DFT results

Task: estimate the r²SCAN result for an O atom (neighbours Zn at 1.94 Å (which has 4 O), Zn at 2.03 Å (3 O), In at 2.11 Å (5 O), Zn at 2.22 Å (5 O); 3.25 Å from the defect) at an O vacancy (charge 0; the missing O was bonded to 3 In and 2 Zn; nearest metals Zn at 1.6 Å, In at 1.9 Å, In at 2.4 Å, Zn at 2.4 Å and In at 2.7 Å) in amorphous In-Zn oxide (In:Zn = 1:2) (remark: such values missed their lab check; a learned potential made the glass; includes a lasting rearrangement of the glass).
Answer: oxygen-17 quadrupolar coupling C_Q -2.38 MHz and quadrupole asymmetry parameter η 0.75

Q: What does LAK on r2SCAN geometries give for an O atom (bonded to 2 In and 2 Zn; 3.74 Å from the defect) at an O vacancy with one H 3.3 Å away (charge -1; as H on metal; the missing O was bonded to 2 In and 2 Zn; the metals nearest to the vacant site are In at 1.6 Å, Zn at 1.8 Å, Zn at 2.0 Å, Zn at 2.3 Å and Zn at 3.6 Å) in amorphous In-Ga-Zn oxide (In:Ga:Zn = 5:1:6) (remark: such values missed their lab check; a learned potential made the glass; it may ionize in a larger cell; metals trap two of the electrons, and in HSE06 such forms are almost never as stable as charge +1)?
A: The oxygen-17 quadrupolar coupling C_Q is 2.84 MHz.